YWN2 (#2), temperature: 300, grain: 20, mass of: N, mass: 56.0 / Boltzmann equation in r2SCAN, with N's mass set to 56 / mean width of the phonons, as a share of their frequency, at 300 K by the Boltzmann equation in r2SCAN, with one element's mass changed 0.64 % / share of the lattice thermal conductivity that is tunnelling between modes at 300 K by the Boltzmann equation in r2SCAN, with one element's mass changed 3.14 % / share of the heat-carrying phonons' scattering that is by four-phonon collisions at 300 K by the Boltzmann equation in r2SCAN, with one element's mass changed 2.4 % / free path beyond which half of the heat is carried at 300 K by the Boltzmann equation in r2SCAN, with one element's mass changed 41.7 nm
Li2EuSiSe4 (#121), temperature: 300, mass of: Se, mass: 127.6 / Boltzmann equation in r2SCAN, with Se's mass set to 127.6 / mean width of the phonons, as a share of their frequency, at 300 K by the Boltzmann equation in r2SCAN, with one element's mass changed 2.03 % / share of the lattice thermal conductivity that is tunnelling between modes at 300 K by the Boltzmann equation in r2SCAN, with one element's mass changed 4.18 % / share of the heat-carrying phonons' scattering that is by four-phonon collisions at 300 K by the Boltzmann equation in r2SCAN, with one element's mass changed 12.4 % / free path beyond which half of the heat is carried at 300 K by the Boltzmann equation in r2SCAN, with one element's mass changed 18.4 nm
Gd3As2Te (#164), temperature: 300, mass of: As, mass: 127.6 / Boltzmann equation in r2SCAN, with As's mass set to 127.6 / mean width of the phonons, as a share of their frequency, at 300 K by the Boltzmann equation in r2SCAN, with one element's mass changed 0.38 % / share of the lattice thermal conductivity that is tunnelling between modes at 300 K by the Boltzmann equation in r2SCAN, with one element's mass changed 0.62 % / share of the heat-carrying phonons' scattering that is by four-phonon collisions at 300 K by the Boltzmann equation in r2SCAN, with one element's mass changed 11.2 % / free path beyond which half of the heat is carried at 300 K by the Boltzmann equation in r2SCAN, with one element's mass changed 46.7 nm
ScTe2 (#164), temperature: 300, mass of: Sc, mass: 200.0 / Boltzmann equation in r2SCAN+rVV10, with Sc's mass set to 200 / mean width of the phonons, as a share of their frequency, at 300 K by the Boltzmann equation in r2SCAN, with one element's mass changed 1.31 % / share of the lattice thermal conductivity that is tunnelling between modes at 300 K by the Boltzmann equation in r2SCAN, with one element's mass changed 0.73 % / share of the heat-carrying phonons' scattering that is by four-phonon collisions at 300 K by the Boltzmann equation in r2SCAN, with one element's mass changed 7.1 % / free path beyond which half of the heat is carried at 300 K by the Boltzmann equation in r2SCAN, with one element's mass changed 36.5 nm
TiMoN2 (#194), temperature: 300, mass of: N, mass: 3.0 / Boltzmann equation in r2SCAN, with N's mass set to 3 / mean width of the phonons, as a share of their frequency, at 300 K by the Boltzmann equation in r2SCAN, with one element's mass changed 0.29 % / share of the lattice thermal conductivity that is tunnelling between modes at 300 K by the Boltzmann equation in r2SCAN, with one element's mass changed 0.12 % / share of the heat-carrying phonons' scattering that is by four-phonon collisions at 300 K by the Boltzmann equation in r2SCAN, with one element's mass changed 2.6 % / free path beyond which half of the heat is carried at 300 K by the Boltzmann equation in r2SCAN, with one element's mass changed 165.9 nm
Mn3WO6 (#148), temperature: 300, grain: 20, mass of: W, mass: 127.6 / Boltzmann equation in r2SCAN, with W's mass set to 127.6 / mean width of the phonons, as a share of their frequency, at 300 K by the Boltzmann equation in r2SCAN, with one element's mass changed 6.89 % / share of the lattice thermal conductivity that is tunnelling between modes at 300 K by the Boltzmann equation in r2SCAN, with one element's mass changed 38.11 % / share of the heat-carrying phonons' scattering that is by four-phonon collisions at 300 K by the Boltzmann equation in r2SCAN, with one element's mass changed 12.7 % / free path beyond which half of the heat is carried at 300 K by the Boltzmann equation in r2SCAN, with one element's mass changed 12.9 nm
PbCu2CdTe3S (Cm), temperature: 300, mass of: Pb, mass: 15.0 / Boltzmann equation in r2SCAN+rVV10, with Pb's mass set to 15 / mean width of the phonons, as a share of their frequency, at 300 K by the Boltzmann equation in r2SCAN, with one element's mass changed 2.33 % / share of the lattice thermal conductivity that is tunnelling between modes at 300 K by the Boltzmann equation in r2SCAN, with one element's mass changed 2.13 % / share of the heat-carrying phonons' scattering that is by four-phonon collisions at 300 K by the Boltzmann equation in r2SCAN, with one element's mass changed 17.6 % / free path beyond which half of the heat is carried at 300 K by the Boltzmann equation in r2SCAN, with one element's mass changed 78.8 nm
CuHgInTe3 (#20), temperature: 300, mass of: Hg, mass: 89.2 / Boltzmann equation in r2SCAN, with Hg's mass set to 89.2 / mean width of the phonons, as a share of their frequency, at 300 K by the Boltzmann equation in r2SCAN, with one element's mass changed 2.83 % / share of the lattice thermal conductivity that is tunnelling between modes at 300 K by the Boltzmann equation in r2SCAN, with one element's mass changed 5.95 % / share of the heat-carrying phonons' scattering that is by four-phonon collisions at 300 K by the Boltzmann equation in r2SCAN, with one element's mass changed 25.3 % / free path beyond which half of the heat is carried at 300 K by the Boltzmann equation in r2SCAN, with one element's mass changed 65.4 nm
Cu3SbTe4 (#121), temperature: 300, mass of: Te, mass: 55.5 / Boltzmann equation in r2SCAN, with Te's mass set to 55.5 / mean width of the phonons, as a share of their frequency, at 300 K by the Boltzmann equation in r2SCAN, with one element's mass changed 2.77 % / share of the lattice thermal conductivity that is tunnelling between modes at 300 K by the Boltzmann equation in r2SCAN, with one element's mass changed 1.73 % / share of the heat-carrying phonons' scattering that is by four-phonon collisions at 300 K by the Boltzmann equation in r2SCAN, with one element's mass changed 17.6 % / free path beyond which half of the heat is carried at 300 K by the Boltzmann equation in r2SCAN, with one element's mass changed 131.5 nm
YCrO3 (Pnma), temperature: 300, grain: 20, mass of: O, mass: 71.0 / Boltzmann equation in r2SCAN, with O's mass set to 71 / mean width of the phonons, as a share of their frequency, at 300 K by the Boltzmann equation in r2SCAN, with one element's mass changed 0.98 % / share of the lattice thermal conductivity that is tunnelling between modes at 300 K by the Boltzmann equation in r2SCAN, with one element's mass changed 5.65 % / share of the heat-carrying phonons' scattering that is by four-phonon collisions at 300 K by the Boltzmann equation in r2SCAN, with one element's mass changed 9.3 % / free path beyond which half of the heat is carried at 300 K by the Boltzmann equation in r2SCAN, with one element's mass changed 22.6 nm
BaMgCoN2 (#12), temperature: 300, mass of: Mg, mass: 63.0 / Boltzmann equation in r2SCAN, with Mg's mass set to 63 / mean width of the phonons, as a share of their frequency, at 300 K by the Boltzmann equation in r2SCAN, with one element's mass changed 2.51 % / share of the lattice thermal conductivity that is tunnelling between modes at 300 K by the Boltzmann equation in r2SCAN, with one element's mass changed 2.84 % / share of the heat-carrying phonons' scattering that is by four-phonon collisions at 300 K by the Boltzmann equation in r2SCAN, with one element's mass changed 5.2 % / free path beyond which half of the heat is carried at 300 K by the Boltzmann equation in r2SCAN, with one element's mass changed 46.2 nm
YCrB4 (#55), temperature: 300, mass of: B, mass: 70.0 / Boltzmann equation in r2SCAN, with B's mass set to 70 / mean width of the phonons, as a share of their frequency, at 300 K by the Boltzmann equation in r2SCAN, with one element's mass changed 0.16 % / share of the lattice thermal conductivity that is tunnelling between modes at 300 K by the Boltzmann equation in r2SCAN, with one element's mass changed 1.52 % / share of the heat-carrying phonons' scattering that is by four-phonon collisions at 300 K by the Boltzmann equation in r2SCAN, with one element's mass changed 1.5 % / free path beyond which half of the heat is carried at 300 K by the Boltzmann equation in r2SCAN, with one element's mass changed 70.2 nm
ordered Hg0.8Zn0.2Se (#160), temperature: 300, mass of: Hg, mass: 112.4 / Boltzmann equation in r2SCAN, with Hg's mass set to 112.4 / mean width of the phonons, as a share of their frequency, at 300 K by the Boltzmann equation in r2SCAN, with one element's mass changed 17.02 %
LaGdO2 (R-3m), temperature: 300, grain: 50, mass of: O, mass: 40.0 / Boltzmann equation in r2SCAN, with O's mass set to 40 / mean width of the phonons, as a share of their frequency, at 300 K by the Boltzmann equation in r2SCAN, with one element's mass changed 0.68 % / share of the lattice thermal conductivity that is tunnelling between modes at 300 K by the Boltzmann equation in r2SCAN, with one element's mass changed 0.53 % / share of the heat-carrying phonons' scattering that is by four-phonon collisions at 300 K by the Boltzmann equation in r2SCAN, with one element's mass changed 5.6 % / free path beyond which half of the heat is carried at 300 K by the Boltzmann equation in r2SCAN, with one element's mass changed 41.7 nm
NiTeO4 (P2/c), temperature: 300, mass of: Te, mass: 183.8 / Boltzmann equation in r2SCAN, with Te's mass set to 183.8 / mean width of the phonons, as a share of their frequency, at 300 K by the Boltzmann equation in r2SCAN, with one element's mass changed 0.95 % / share of the lattice thermal conductivity that is tunnelling between modes at 300 K by the Boltzmann equation in r2SCAN, with one element's mass changed 1.51 % / share of the heat-carrying phonons' scattering that is by four-phonon collisions at 300 K by the Boltzmann equation in r2SCAN, with one element's mass changed 2.8 % / free path beyond which half of the heat is carried at 300 K by the Boltzmann equation in r2SCAN, with one element's mass changed 74.2 nm
K2MnCr2S6 (#12), temperature: 300, mass of: K, mass: 300.0 / Boltzmann equation in r2SCAN, with K's mass set to 300 / mean width of the phonons, as a share of their frequency, at 300 K by the Boltzmann equation in r2SCAN, with one element's mass changed 1.34 % / share of the lattice thermal conductivity that is tunnelling between modes at 300 K by the Boltzmann equation in r2SCAN, with one element's mass changed 4.12 % / share of the heat-carrying phonons' scattering that is by four-phonon collisions at 300 K by the Boltzmann equation in r2SCAN, with one element's mass changed 9.5 % / free path beyond which half of the heat is carried at 300 K by the Boltzmann equation in r2SCAN, with one element's mass changed 17.1 nm
ordered Hg0.5Cd0.5Te0.5Se0.5 (#160), temperature: 300, mass of: Hg, mass: 112.4 / Boltzmann equation in r2SCAN+rVV10, with Hg's mass set to 112.4 / mean width of the phonons, as a share of their frequency, at 300 K by the Boltzmann equation in r2SCAN, with one element's mass changed 8.99 %